The reaction Ru(PhEt)(Et-chd·H)* + H2 → Ru(Et-chd·H)(H2)* + PhEt on amorphous SiO2 (4.1 OH/nm²) after the reaction O-H* + Ru(PhEt)(Et-chd) → O-Ru(PhEt)(Et-chd·H)* (1.45 nm² cell, gas at 10 Pa) was studied in transition-state theory on ωB97M-V//r²SCAN+rVV10 (remark: not checked against measurements; a lower path may exist; from a constrained structure, not a true saddle; one patch of a glass that a learned potential made; the precursor's own reaction is doubtful; the slab has a lower form; with estimated vibrations), where its log10 of the net rate per site in s⁻¹ at 150 °C, ignoring competing reactions equals -21.9, its log10 of the net rate per site in s⁻¹ at 250 °C, ignoring competing reactions equals -17.0, its log10 of the net rate per site in s⁻¹ at 350 °C, ignoring competing reactions equals -13.7 and its log10 of the net rate per site in s⁻¹ at 450 °C, ignoring competing reactions equals -11.3.
Within transition-state theory on rev-vdW-DF2//r²SCAN+rVV10, the reaction [C2H3O2]* + MoCl5 → Cl* + [C2H3O2]MoCl4 at a full inhibitor layer of acetic acid (bound by AcOH + NH2* → C2H3O2* + NH3; 4.3 per nm²), less one molecule per cell, on amorphous Si3N4 surface with 4.3 NH2 nm⁻² and 4.3 NH nm⁻² (1.16 nm² cell, gas at 10 Pa) (remark: not checked against measurements; its edge-sharing tetrahedra may be unusually reactive; its electronic state is in doubt; one patch of a glass that a learned potential made; the slab has a lower form; with estimated vibrations) is found to have a log10 of the net rate per site in s⁻¹ at 250 °C, ignoring competing reactions of -11.9, a log10 of the net rate per site in s⁻¹ at 400 °C, ignoring competing reactions of -9.7 and a log10 of the net rate per site in s⁻¹ at 550 °C, ignoring competing reactions of -8.3.